Task: estimate the LAK on r2SCAN geometries result for an O atom (bonded to 1 In, 1 Ga and 1 Zn; 3.31 Å from the defect) at an O vacancy holding one H (charge +1; as H on metal; the missing O was bonded to 1 In, 1 Ga and 1 Zn; nearest metals Zn at 1.8 Å, In at 2.0 Å, Ga at 2.8 Å, Zn at 3.0 Å and Zn at 3.3 Å) in low-density non-crystalline InGaZnO4 (mass density 5.24 g/cm³) (remark: such values missed their lab check; a learned potential made the glass; the structure isn't a minimum in HSE06).
Answer: ¹⁷O quadrupole coupling constant (C_Q) -3.63 MHz